Task: estimate the LC-ωPBE result for Cs2ThI6 (P-3m1).
Answer: theoretical VBM–CBM gap 8.9 eV

Q: What does DFT-HSE06 give for L12 TiPd3 (+2% biaxial strain in the (001) plane, other dimensions held)?
A: The theoretical VBM–CBM gap is 0.0 eV.

Task: estimate the MS-B86bl result for t-zirconia (-2% uniaxial strain along [001]).
Answer: theoretical VBM–CBM gap 4.2 eV
As measured, unstrained ZrO2 (tetragonal, P42/nmc) has a band gap of 5.8 eV.

Q: What does rVV10 give for HfTiSe2Te2 (Pm) (+0.5% biaxial strain in the (100) plane)?
A: The theoretical VBM–CBM gap is 0.0 eV.

Q: What does rev-vdW-DF2 give for Al2S2Se (Immm)?
A: The theoretical VBM–CBM gap is 0.8 eV.

Task: estimate the DFT-HSE06 result for HgAs2 (Pna2_1).
Answer: theoretical VBM–CBM gap 0.9 eV

Q: What does DFT-HSE06 give for AuZn2AlTe4 (I-42m)?
A: The theoretical VBM–CBM gap is 1.6 eV.

Q: What does WC give for V2W2CN (I-4m2) (on the lattice of Ti2W2CN)?
A: The theoretical VBM–CBM gap is 0.0 eV.